First-principles data

Crystal & Symmetry & Case & Functional & Result & measured \\
\hline
LaYTi2O6 & #155 & under 8 GPa pressure & PBE & lattice constant a 5.562 Å; lattice constant c 13.07 Å; density 5.969 g/cm³; mean distance to the nearest neighbour 2.057 Å; mean distance from the Ti site to its 6 nearest neighbours 2.000 Å & - \\
fluorite HfO2 & - & - & r2SCAN & lattice constant a 5.034 Å; density 10.96 g/cm³; mean distance to the nearest neighbour 2.180 Å; shortest distance from Hf to another atom 2.180 Å & a = 5.1 Å (CaF2 type (C1)), density 10.43 g/cm³ (cubic) \\
trigonal Te & #152 & - & PBEsol & lattice constant a 4.314 Å; lattice constant c 5.964 Å; density 6.614 g/cm³; mean distance to the nearest neighbour 2.912 Å & a = 4.457, c = 5.927 Å (A8 (Se type), hexagonal, 298 K), density 6.25 g/cm³ (hexagonal chains, 298 K) \\
NbW2S6 & - & 2D slab, uniaxial strain of -1.2% parallel to the shortest primitive vector & LDA & lattice constant a 3.148 Å; lattice constant b 16.62 Å; mean distance to the nearest neighbour 2.387 Å; height between the outermost atoms 3.121 Å; shortest distance from Nb to its first shell of neighbours 2.412 Å; longest distance from Nb to its first shell of neighbours 2.450 Å & - \\